DFT results

O vacancy in the near-interface region of crystalline monoclinic HfO2(001) on amorphous SiO2, 2.2 Å into the amorphous SiO2 from interface 1, total charge +1, reaction: among the atoms of Si-H-Si, a step that breaks Hf-O, Hf-O, Si-O, Si-O and Si-H and forms Si-Si and O-H by HISS + transition-state theory with a kT/h prefactor (remark: one path at one site in one model; a more direct path may be much lower; may include a change elsewhere in the stack; the products have a lower arrangement; not checked against measurements) -> common logarithm of the zero-point-corrected back-reaction rate in s⁻¹ at 125 °C -3.0, common logarithm of the zero-point-corrected back-reaction rate in s⁻¹ at 400 °C 3.7